When Lu₂GaAlO₆ (Cm) is calculated with MACE-MPA-0 (machine-learned potential), the B0 is 125 GPa.